α-titanium(II) oxide (space group C2/m, No. 12), -1% biaxial strain parallel to (001) by r²SCAN → theoretical band gap 0.00 eV